- Ca3SeTe2 (Immm, orthorhombic): r2SCAN+rVV10 mean Bader atomic volume of calcium 14.5 Å³, mean Bader atomic volume of tellurium 47.6 Å³, mean Bader atomic volume of selenium 40.8 Å³
- Pb2Cm2O7 (Fd-3m, cubic): r²SCAN mean Bader atomic volume of lead 14.3 Å³, mean Bader volume per curium atom 17.3 Å³, mean Bader atomic volume of oxygen 13.8 Å³
- Fe4Ni5Rh4 (I4/m, tetragonal): r²SCAN mean Bader atomic volume of iron 10.3 Å³, mean Bader atomic volume of nickel 11.3 Å³, mean Bader atomic volume of rhodium 15.3 Å³
- Ge3PtY2 (Fmmm, orthorhombic): r²SCAN mean Bader atomic volume of yttrium 16.0 Å³, mean Bader atomic volume of platinum 26.9 Å³, mean Bader atomic volume of germanium 21.8 Å³
- As2PbZn2 (P-3m1, trigonal): r²SCAN mean Bader atomic volume of zinc 15.4 Å³, mean Bader atomic volume of lead 25.4 Å³, mean Bader atomic volume of arsenic 27.2 Å³
- C2H8N10 (P21/c, monoclinic): r2SCAN+rVV10 mean Bader atomic volume of carbon 4.3 Å³, mean Bader atomic volume of hydrogen 2.8 Å³, mean Bader atomic volume of nitrogen 14.3 Å³
- YbPS4 (I41/acd): r²SCAN mean Bader atomic volume of ytterbium 15.2 Å³, mean Bader atomic volume of phosphorus 9.7 Å³, mean Bader atomic volume of sulfur 27.9 Å³
- CRu2Sc2Si2 (C2/m, monoclinic): r²SCAN mean Bader atomic volume of scandium 11.1 Å³, mean Bader atomic volume of ruthenium 19.4 Å³, mean Bader atomic volume of silicon 16.5 Å³, mean Bader atomic volume of carbon 12.4 Å³
- O6PtScSr2 (C2/m, monoclinic): r²SCAN mean Bader atomic volume of strontium 16.1 Å³, mean Bader atomic volume of platinum 11.2 Å³, mean Bader atomic volume of scandium 8.0 Å³, mean Bader atomic volume of oxygen 12.7 Å³
- CuMgPuSe3 (P21/m, monoclinic): r²SCAN mean Bader atomic volume of copper 12.7 Å³, mean Bader atomic volume of magnesium 6.1 Å³, mean Bader atomic volume of plutonium 21.3 Å³, mean Bader atomic volume of selenium 31.0 Å³
- FeRh2Si (I4/mmm, tetragonal): r²SCAN mean Bader atomic volume of rhodium 15.4 Å³, mean Bader atomic volume of iron 9.5 Å³, mean Bader atomic volume of silicon 11.3 Å³
- Pr2Sm2O4Se3 (Amm2): r²SCAN mean Bader atomic volume of praseodymium 18.2 Å³, mean Bader atomic volume of samarium 16.9 Å³, mean Bader atomic volume of oxygen 14.3 Å³, mean Bader atomic volume of selenium 30.6 Å³
- ordered Hf0.75Zr0.25Rh (R-3m, rhombohedral): r²SCAN mean Bader atomic volume of hafnium 13.2 Å³, mean Bader atomic volume of zirconium 14.3 Å³, mean Bader atomic volume of rhodium 21.4 Å³
- Br6InLi3 (C2/c, monoclinic): r2SCAN+rVV10 mean Bader atomic volume of lithium 3.9 Å³, mean Bader atomic volume of indium 14.9 Å³, mean Bader atomic volume of bromine 36.4 Å³
- Zr3RhZn2 (P4/mmm): r²SCAN mean Bader atomic volume of zirconium 15.6 Å³, mean Bader atomic volume of rhodium 22.6 Å³, mean Bader atomic volume of zinc 19.5 Å³
- O5Ti3 (Cmc21, orthorhombic): r2SCAN+U mean Bader atomic volume of titanium 7.9 Å³, mean Bader atomic volume of oxygen 14.2 Å³
- Cs3LiTh3Te8 (R-3m): r2SCAN+rVV10 mean Bader atomic volume of cesium 41.1 Å³, mean Bader atomic volume of lithium 4.7 Å³, mean Bader atomic volume of thorium 24.1 Å³, mean Bader atomic volume of tellurium 52.0 Å³
- CrF6H8N2 (P-3m1, trigonal): r2SCAN+U+rVV10 mean Bader atomic volume of nitrogen 13.6 Å³, mean Bader atomic volume of hydrogen 2.3 Å³, mean Bader atomic volume of chromium 6.3 Å³, mean Bader atomic volume of fluorine 13.7 Å³
- Hf2Rh3Sn (P-3m1, trigonal): r²SCAN mean Bader atomic volume of hafnium 12.7 Å³, mean Bader atomic volume of rhodium 19.5 Å³, mean Bader atomic volume of tin 18.9 Å³
- Ca2GaScTe5 (Cmc21, orthorhombic): r2SCAN+rVV10 mean Bader atomic volume of calcium 15.4 Å³, mean Bader atomic volume of scandium 11.9 Å³, mean Bader atomic volume of gallium 16.7 Å³, mean Bader atomic volume of tellurium 41.8 Å³
- MnNi6Rh5 (Immm, orthorhombic): r²SCAN mean Bader atomic volume of manganese 10.2 Å³, mean Bader atomic volume of nickel 10.9 Å³, mean Bader atomic volume of rhodium 14.7 Å³
- In3Sb2 (P-3m1): r2SCAN+rVV10 mean Bader atomic volume of indium 27.1 Å³, mean Bader atomic volume of antimony 35.2 Å³
- Cd2MgO6Ru (P21/c, monoclinic): r²SCAN mean Bader atomic volume of magnesium 4.5 Å³, mean Bader atomic volume of cadmium 13.5 Å³, mean Bader atomic volume of ruthenium 9.1 Å³, mean Bader atomic volume of oxygen 11.9 Å³
- Ag5Mg6 (Immm, orthorhombic): r²SCAN mean Bader atomic volume of magnesium 7.2 Å³, mean Bader atomic volume of silver 33.6 Å³